formula	symmetry	system	theory	γ_surf [J m-2]
NiCu4Ge	No. 164	(0001) facet, no spin	r2SCAN	1.4
W3Ir3C2	No. 187	(0001) facet	r2SCAN	2.2